According to r2SCAN, a Ga atom (bonded to 4 O; 2.71 Å from the defect) at interstitial H (charge -1; as H on metal; nearest metals In at 1.9 Å, In at 2.0 Å, Ga at 2.7 Å, Ga at 2.8 Å and Zn at 3.0 Å) in InGaZnO4 quenched into the amorphous state at 3 K ps⁻¹ (remark: not checked against measurements; a learned potential made the glass; usually not the lowest form at this charge; without the cell's charged background, about 0.2 eV higher per unit of positive charge; with the core hole its sign may differ) has an initial-state Ga 1s binding-energy shift (relative to its element's mean in the defect-free film) of -0.05 eV and an initial-state Ga 1s binding-energy shift (relative to the same atom without the defect) of -0.05 eV.